First-principles data

Li₃AgGe₂O₆ (P2₁, monoclinic) | GGA-PBEsol (remark: doubtful: the cell and its end members may not have kept one structure) | formation energy referenced to the P212121 phases of Ag₂GeO₃ and Li₂GeO₃ 10.91 meV/atom
NaCu3S2 (P-3m1) | HLE16 | me* 0.72 m0
Ag₃TeF (R3, rhombohedral) | PBEsol+D3 (remark: doubtful: it relaxed to a cell whose proportions differ from the given one's by over 8%) | stiffness matrix element C11 103.7 GPa | stiffness matrix element C12 92.99 GPa | stiffness matrix element C13 48.18 GPa | stiffness matrix element C33 88.38 GPa | stiffness matrix element C44 8.23 GPa
LiTlS (P3m1, trigonal), +1.12% shear strain between [0001] and [1-100] | HSEsol | calculated min. direct gap 2.478 eV
Tl₂Te₅ (I4/m, tetragonal) | r²SCAN | harmonic average of the effective mass of holes over crystal directions 0.302 m0
TlAsF4 (C2) | r²SCAN (remark: doubtful: two programs disagree under PBEsol) | lattice parameter a 7.918 Å | length of lattice vector b 4.749 Å
Cs2KMoBr4F2 (I4/mmm) | r²SCAN (remark: doubtful) | harmonic average of the effective mass of holes over crystal directions 4.370 m0
Hf₂V₃Pt (R-3m, rhombohedral), -1.5% uniaxial strain along [0001] | GGA-PBEsol | V/N 15.8 Å³ per atom